Simulation summary

crystal, space group, case, method, remark, result, observed
Fe4Rh5Zn(110) surface, #123, 4.2 Å film, HSEsol, -, WF 4.62 eV, -
ordered In0.25Ga0.75S, #160, "neutral gallium interstitial (Ga_i), 32-atom cell, from the pure elements", vdW-DF3-opt2, doubtful: it includes the strain energy of another functional's geometry, E_f 1.59 eV, -
Ca2SnS4(100) surface, #55, 10.6 Å film, PET-OMat-S (machine-learned potential), -, surface energy γ 0.78 J m-2, -
Rh3CuAl2, P4/mmm, "neutral Cu vacancy, 24-atom cell", DFT-r2SCAN, -, average displacement of first-nearest-neighbor atoms away from the defect site -0.032 Å; maximum host-atom displacement Δr_max 0.082 Å, -
Y3PdIn2Al3, P-62m, "(10-10) surface, 12.3 Å film", HISS, -, WF 3.59 eV, -
CaTiNbIr2, #119, "hafnium-on-calcium substitution (Hf_Ca), 1 in 5", DFT-r2SCAN, -, substitutional energy 0.81 eV, -
c-TiS2, -, -, DFT-HSE06, -, calculated width of the largest electronic gap close to E_F 0.252 eV; calculated E_gap (HOMO-LUMO) 0.252 eV, "TiS2 (P-3m1): band gap = 0.2 eV (approximate, degenerate semiconductor)"
Nb2WMoC4, #156, -, PET-OMat-S (machine-learned potential), -, shear modulus (VRH average) 166.6 GPa; modulus of elasticity (Hill average) 423.9 GPa; stiffness matrix element C11 532.4 GPa; stiffness matrix element C12 190.9 GPa; stiffness matrix element C13 161.5 GPa; stiffness matrix element C33 719.6 GPa, -